Computed values

compound & case & functional & remark & E$_{b}$ relative to 2 free H atoms (positive if bound), at fixed charge q = 0 [eV] & binding energy (positive if bound) relative to 2 free H atoms (Fermi level at the CBM of orthorhombic HfO2) [eV] \\
\hline
(V_O + 2H) defect near the interface of orthorhombic HfO$_{2}$(100) on an amorphous SiO$_{2}$ layer & offset 0.3 Å from interface no. 1 toward the interior of the orthorhombic HfO$_{2}$ & HSE06 hybrid DFT & one site in one model; not checked against measurements & 4.87 & 2.98 \\